1. the gas-phase ligand exchange RhCl(PF3)2 + AlH(CH3)2 → RhH(PF3)2 + Al(CH3)2Cl: ωB97X-D3(BJ) bond length r(Rh–Cl) (reactant 1, reacting bond) 2.26 Å, Mayer bond order of the reacting Rh-Cl bond in the first reactant 0.86, Hirshfeld stockholder charge of the first reactant's rhodium atom 0.13 e, length of the reacting Al–H bond in the second reactant 1.59 Å, MBO of the reacting Al–H bond in reactant 2 0.94, Hirshfeld charge on Al in the second reactant 0.55 e